compound; system; method; remark; ¹³C isotropic hyperfine parameter a_iso [MHz]; ¹³C anisotropic hyperfine parameter b (A∥ = a + 2b) [MHz]; spin density integrated over the atom's Voronoi cell [electrons]; spin-up minus spin-down s occupation in the atom's PAW sphere [electrons]; PAW-sphere p spin population of the atom [electrons]
4H-carborundum; Mo at an interstitial site (Mo_i), 4H polytype, charge +2, spin 1, about Cs symmetry, nucleus: C with 4 Si at 1.85 to 2.04 Å and 1 Mo at 2.17 Å, 2.17 Å from the atom with the most spin, mean of 2 alike; HSE06; the ground state is unsure; 0.56; 4.51; 0.105; 0.002; 0.049
cubic diamond (carbon); B-Mg pair (B_C–Mg_C), charge 0, spin 1/2, about Cs symmetry, nucleus: C with 4 C at 1.50 to 1.56 Å, 1.5 Å from the atom with the most spin, mean of 2 alike; HSE06; -; -15.0; 2.34; 0.006; -0.002; -0.002